formula	symmetry	system	theory	remark	result
GaInS2	P63mc	sheet, 2-layer slab	PBEsol+D3(BJ)	doubtful	ionization potential (IP) 6.36 eV
Bi5SbS4Te5	Cm	-	PET-OMat-S+D3(BJ) (machine-learned potential)	-	lowest optical phonon frequency at Γ (imaginary shown as negative) 32.97 cm^-1
Y5SbBi4(1 0 0) surface	I4/m	9.8 Å thick film	PBEsol	-	average DOS within approximately ±0.2 eV of the Fermi level 0.100 states/eV per atom
Na3MoCl6 (sodium hexachloromolybdate(III))	P-31c	molybdenum-site chromium (Cr_Mo), substitution level 1/4	BEEF-vdW	-	net spin magnetization integrated over the cell 11.96 μB; maximum local spin moment 2.931 μB
Ni2Ti2GeSi(0 1 0) surface	Pmc21	21.1 Å thick film	vdW-DF-cx	-	E_vac − E_F 3.66 eV
Pt2MnTa(1 0 0) surface	I4/mmm	3.9 Å thick film	BEEF-vdW	doubtful	average DOS within approximately ±0.2 eV of the Fermi level 0.928 states/eV per atom
Rh4Co	I4/m	(110) surface, 4.2 Å film	PBEsol	-	surface energy σ 3.03 J/m²
Ti3TaC2N2	R-3m	V substituting for Ta, 1 in 4	HSE06	-	average DOS within approximately ±0.4 eV of the Fermi level 0.304 states/eV per atom